Simulation summary

According to r²SCAN-L, Sr4GeTeI2 in P2/m (+1.5% uniaxial strain along [100]) has an atomic volume of 38.7 Å^3/atom.

At the r²SCAN level, HfN₄TiZr₂ in Pmmm, No. 47 (remark: doubtful: it includes the strain energy of another functional's geometry) shows a ΔH_f of -1.94 eV/atom.